| compound | space group | system | functional | remark | result |
|---|---|---|---|---|---|
| InGa3As2Sb2 | C2 | Ti substituting for In, 1 in 4 | B3LYP | - | theoretical largest energy gap near the Fermi level 1.208 eV; theoretical electronic gap between occupied and empty levels 1.208 eV; net spin magnetisation per cell 1 μ_B; largest local magnetic moment (spin contribution) 0.892 μ_B |
| α-molybdenum diboride | - | Zr-on-Mo substitution (ZrMo), 25% Zr doping | mBEEF | - | density of electronic states g(E) within roughly 0.4 eV on either side of the Fermi level 0.383 states/eV per atom |
| HfN$_{2}$Nb(1 0 0) | Pbcm | t$_{film}$ = 12.2 Å | r²SCAN | - | workfunction 4.06 eV |
| V3Cr2Ru | P4/mmm | (101) surface, 11.0 Å film | HSEsol | doubtful: it includes the strain energy of another functional's geometry | surface energy 3.69 J m⁻² |
| Ba$_{3}$MoO$_{6}$ | R$\bar{3}$ | - | HSE06 | - | theoretical largest energy gap near the Fermi level 3.840 eV; theoretical electronic gap between occupied and empty levels 3.840 eV |
| RuZn$_{3}$ | - | (100) slab, approx. thickness 7 Å, Cd instead of the outermost Zn | HSE06 | - | density of electronic states g(E) within roughly 0.2 eV on either side of the Fermi level 0.207 states/eV per atom; DOS spin polarization near E$_{F}$ 2.05 %; largest local magnetic moment (spin contribution) 1.000 μ_B |
| RuW$_{8}$ | I4/mmm | - | PET-MAD-S 1.6 (machine-learned potential) | - | atomic volume 15.7 A^3/atom |
| Al$_{4}$AsN$_{2}$P | P3m1 | - | PBEsol | - | density of electronic states g(E) within roughly 0.4 eV on either side of the Fermi level 0.062 states/eV per atom |
| HfSSe$_{3}$Zr | Cm | 2D form, 3L | LDA | - | conduction band minimum below the vacuum level 5.51 eV |
| AuCa$_{2}$CuP$_{2}$ | P$\bar{6}$m2 | neutral P vacancy (VP) (next to 3 Cu), 24-atom simulation cell | PBEsol | - | density of electronic states g(E) within roughly 0.4 eV on either side of the Fermi level 0.336 states/eV per atom |
| Ag$_{2}$CuS$_{4}$Sn | I$\bar{4}$ | As-on-S substitution (AsS), 6.25% As doping | PBEsol | - | density of electronic states g(E) within roughly 0.4 eV on either side of the Fermi level 0.488 states/eV per atom |
| SnGe3Se8 | C2 | P substituting for Se (site 4 of 4), 1 in 24 | r²SCAN | - | net spin magnetisation per cell 1 μ_B; largest local magnetic moment (spin contribution) 0.461 μ_B |
| AlC$_{3}$MoTa$_{2}$ | Cm | - | r²SCAN | - | a-axis length 5.366 Å; b lattice parameter 3.098 Å; lattice parameter c 9.933 Å; mass density 10.65 g/cm3; average nearest-neighbour interatomic distance 2.130 Å; mean bond length at the Ta site for 3-fold coordination 2.186 Å |
| Mg$_{2}$Pd$_{9}$Ta | P4/mmm | neutral Pd vacancy (VPd) (site 3 of 4), 24-atom supercell, referenced to the pure elements | r2SCAN+SOC | doubtful: it includes the strain energy of another functional's geometry | E$_{form}$ 1.56 eV |
| CuZr$_{8}$(0 0 1) | I4/mmm | t$_{film}$ = 4.2 Å | r²SCAN | - | surface energy 1.38 J m⁻² |
| GaRhZn$_{2}$(0 1 0) | P2$_{1}$/m | t$_{film}$ = 4.1 Å | r²SCAN | - | average nearest-neighbour interatomic distance 2.510 Å; film thickness (nucleus to nucleus) 2.468 Å; minimum atomic pair distance r$_{min}$ 2.484 Å |
| AsSU | I4/mmm | neutral S vacancy (VS), 30-atom simulation cell | rVV10 | - | density of electronic states g(E) within roughly 0.4 eV on either side of the Fermi level 1.583 states/eV per atom; DOS spin polarization near E$_{F}$ 68.16 %; largest local magnetic moment (spin contribution) 1.919 μ_B |
| rutile molybdenum dioxide | - | - | HSE06 | doubtful: differences from other cells or methods may come from unequal k-meshes, smearings or other settings | largest local magnetic moment (spin contribution) 1.378 μ_B |
| Au7Al3 | P63mc | neutral Au vacancy (7-fold site), 40-atom cell | r²SCAN | - | mean outward displacement of first-shell atoms from the defect site -0.089 Å; displacement d$_{max}$ of the most displaced host atom 0.133 Å |
| Au$_{2}$Mg$_{3}$Zn$_{4}$ | C2/m | Cd-on-Zn substitution (CdZn) (next to 2 Au, 6 Mg and 2 Zn), site fraction 1/16 | r²SCAN | - | energy of substitution 0.21 eV |
| antiperovskite NSbSr$_{3}$ | - | - | LDA | - | longitudinal sound speed in the polycrystalline material 4.795 km/s; speed of sound (shear waves, polycrystal) 2.973 km/s; Debye temperature from elastic wave velocities 329.0 K |
| Co$_{2}$Ni$_{3}$Pt$_{2}$(11$\bar{2}$0) | R$\bar{3}$m | t$_{film}$ = 3.9 Å | PBEsol | - | surface energy 2.43 J m⁻² |
| CaO$_{5}$SrW | P1 | - | r²SCAN | - | mean bond length at the Sr site for 5-fold coordination 2.459 Å |
| CoPtZr$_{4}$ | P4/mcc | - | PET-OMat-S (machine-learned potential) | - | E$_{form}$ -0.53 eV/atom |
| zircon-type holmium orthovanadate(1 1 0) | - | t$_{film}$ = 5.0 Å | HSE06 | - | magnetic moment per atom 0.67 μB per atom |
| Sc3Co2Si4 | C2/m | (010) surface, 3.9 Å film | PBEsol | - | workfunction 3.35 eV |
| Na3TeH | Pm-3m | Bi substituting for Te, 1 in 8 | PBEsol+D3(BJ) | - | net spin magnetisation per cell 1 μ_B; largest local magnetic moment (spin contribution) 0.221 μ_B |
| O$_{3}$RuTi | R$\bar{3}$ | neutral interstitial C (C$_{i}$), 40-atom supercell, referenced to the pure elements | r²SCAN | - | E$_{form}$ 3.95 eV |
| SSe$_{5}$Sn$_{2}$Ta | Cm | neutral interstitial Li (Li$_{i}$), 27-atom supercell, referenced to the pure elements | r2SCAN+rVV10 | doubtful: it includes the strain energy of another functional's geometry | E$_{form}$ -1.92 eV |
| BaInPt$_{2}$ | P6$_{3}$/mmc | - | MACE-MPA-0 (machine-learned potential) | - | atomic volume 26.2 A^3/atom |
| Ta3W2Mo | P3m1 | - | r²SCAN | - | theoretical VBM–CBM gap 0.00 eV |
| CdSn$_{3}$Te$_{4}$ | P4/mmm | - | r²SCAN | - | E$_{form}$ -0.29 eV/atom |